Computed values

[r²SCAN+rVV10] In3O4 (Fd-3m, cubic): average volume per atom = 14.1 Å3/atom
[HSE06] chalcopyrite Ga0.5Al0.5N: theoretical minimum vertical gap between the valence and conduction bands = 4.23 eV